Within r2SCAN, Ti₂CSn MAX phase (P6₃/mmc) is found to have a density of electronic states g(E) within roughly 0.2 eV on either side of the Fermi level of 0.442 states/eV per atom. orthorhombic Cu₆GaSb (Pmm2) (P = 15 GPa) was studied in r²SCAN+D3(BJ), where its density of electronic states g(E) within roughly 0.2 eV on either side of the Fermi level equals 0.241 states/eV per atom. cubic TiRuRhTl (F4̄3m) was studied in PBEsol, where its density of electronic states g(E) within roughly 0.2 eV on either side of the Fermi level equals 0.190 states/eV per atom, its Fermi-surface average of vF equals 3.441 10⁵ m/s, its shear modulus (VRH average) equals 73.97 GPa, its Young's modulus (Voigt–Reuss–Hill average) equals 198.1 GPa, its elastic stiffness constant C11 equals 284.5 GPa and its elastic stiffness constant C12 equals 165.5 GPa. Within HSE06, hexagonal Li₄IrAuIn₂ (P6̄m2) (at the lattice parameters of Mg₄IrAuIn₂) (remark: doubtful) is found to have a density of electronic states g(E) within roughly 0.2 eV on either side of the Fermi level of 0.419 states/eV per atom. Within LDA, orthorhombic La₄Pt₃Au (Pmm2) is found to have a density of electronic states g(E) within roughly 0.2 eV on either side of the Fermi level of 0.755 states/eV per atom. Within mBEEF, hexagonal Hf₆ZnBi₂ (P6̄2m) is found to have a density of electronic states g(E) within roughly 0.2 eV on either side of the Fermi level of 0.416 states/eV per atom. orthorhombic WAlO₄ (Cmmm) (+1.5% uniaxial deformation along [010]) was studied in r²SCAN+SOC, where its density of electronic states g(E) within roughly 0.2 eV on either side of the Fermi level equals 0.172 states/eV per atom. Within r²SCAN+rVV10, cubic Pd₂CuSn (Fm3̄m) (at the lattice parameters of Ni₂CuSn) is found to have a density of electronic states g(E) within roughly 0.2 eV on either side of the Fermi level of 0.308 states/eV per atom and a Fermi-surface average of vF of 10.86 10⁵ m/s. Within r2SCAN, monoclinic SbB₃P₃As (Cm) (at the lattice parameters of AlB₃P₃As) is found to have a density of electronic states g(E) within roughly 0.2 eV on either side of the Fermi level of 0.159 states/eV per atom. Within HSE06+D3(BJ), monoclinic NbPt₂S₄Se₂ (C2/m) is found to have a density of electronic states g(E) within roughly 0.2 eV on either side of the Fermi level of 0.231 states/eV per atom. orthorhombic Fe₂CoAl₂Ga₂ (Fmmm) (biaxially strained by -4.5% in the (001) plane, cell otherwise fixed) was studied in PBEsol, where its density of electronic states g(E) within roughly 0.2 eV on either side of the Fermi level equals 0.459 states/eV per atom, its ΔE vs. the undeformed cell equals 81.88 meV per atom and its mean in-plane stress (negative in compression) equals -24.98 GPa. Li2AuSb (F-43m) (+1.5% uniaxial strain along [110], other dimensions held) was studied in PBEsol, where its density of electronic states g(E) within roughly 0.2 eV on either side of the Fermi level equals 0.087 states/eV per atom, its ΔE vs. the undeformed cell equals 1.148 meV per atom and its applied uniaxial stress (σ > 0 for tension) equals 1.638 GPa. Within optB88-vdW, monoclinic HfZrSe₂Te₂ (C2/m) is found to have a density of electronic states g(E) within roughly 0.2 eV on either side of the Fermi level of 0.143 states/eV per atom. Within PBEsol, tetragonal CrNi₆Sb (P4/mmm) (+0.8% uniaxial deformation along [110]) is found to have a density of electronic states g(E) within roughly 0.2 eV on either side of the Fermi level of 1.021 states/eV per atom, a spin polarisation of the electronic states near the Fermi level of 52.20 %, a maximum local spin moment of 1.961 μB, a ΔE vs. the undeformed cell of 0.564 meV per atom and an applied uniaxial stress (σ > 0 for tension) of 1.836 GPa. orthorhombic TaMoRuCo₅ (Pmm2) was studied in r²SCAN-L, where its density of electronic states g(E) within roughly 0.2 eV on either side of the Fermi level equals 0.818 states/eV per atom. phi-AgIn₂ (I4/mcm) (+0.75% uniaxial deformation along [001]) was studied in LDA, where its density of electronic states g(E) within roughly 0.2 eV on either side of the Fermi level equals 0.376 states/eV per atom. monoclinic Ca₄Ni₄Cd (C2/m) (at the lattice parameters of Ca₄Ni₄Ga) was studied in r2SCAN, where its density of electronic states g(E) within roughly 0.2 eV on either side of the Fermi level equals 0.476 states/eV per atom. Within HSE06, WAs2 (C2/m) is found to have a density of electronic states g(E) within roughly 0.2 eV on either side of the Fermi level of 0.255 states/eV per atom. hexagonal HfZr (P6̄m2) ((0001)-plane biaxial strain: +2%) was studied in r2SCAN, where its density of electronic states g(E) within roughly 0.2 eV on either side of the Fermi level equals 0.759 states/eV per atom, its Fermi-surface average of vF equals 3.896 10⁵ m/s, its ΔE vs. the undeformed cell equals 10.91 meV per atom and its mean in-plane stress (negative in compression) equals 3.828 GPa. Within HSE06, tetragonal Au₅NiSb (P4/mmm) is found to have a density of electronic states g(E) within roughly 0.2 eV on either side of the Fermi level of 0.430 states/eV per atom, a shear modulus (VRH average) of 25.86 GPa, a Young's modulus (Voigt–Reuss–Hill average) of 72.22 GPa, an elastic stiffness constant C11 of 139.5 GPa, an elastic stiffness constant C12 of 101.7 GPa and an elastic stiffness constant C13 of 104.9 GPa. Within r2SCAN, tetragonal Mn₆ZnSiN₂ (P4/mmm) is found to have a density of electronic states g(E) within roughly 0.2 eV on either side of the Fermi level of 0.444 states/eV per atom, a spin polarisation of the electronic states near the Fermi level of -59.21 % and a maximum local spin moment of 3.457 μB. Within revTPSS, orthorhombic GaIn₃N₄ (Imm2) is found to have a density of electronic states g(E) within roughly 0.2 eV on either side of the Fermi level of 0.066 states/eV per atom. tetragonal FeRh₃Ni₃ (I4mm) was studied in r2SCAN, where its density of electronic states g(E) within roughly 0.2 eV on either side of the Fermi level equals 1.055 states/eV per atom, its spin polarisation of the electronic states near the Fermi level equals -29.80 % and its maximum local spin moment equals 3.164 μB. Within WC, CsKMgPb (Ama2) is found to have a density of electronic states g(E) within roughly 0.2 eV on either side of the Fermi level of 0.394 states/eV per atom.